Computed values

Compound & System & Functional & Remark & ¹¹⁵In quadrupolar coupling constant C_Q [MHz] \\
\hline
amorphous InGaZnO$_4$ quenched at 3 K/ps & In atom (bonded to 6 O; 3.72 Å from the defect) at interstitial H (charge -1; as H on metal; nearest metals Zn at 1.8 Å, In at 1.9 Å, Zn at 2.5 Å, In at 3.4 Å and Zn at 3.5 Å) & LAK on r2SCAN geometries & such values missed their lab check, which had only other elements; a learned potential made the glass; usually not the lowest form at this charge; includes a lasting rearrangement of the glass & -165 \\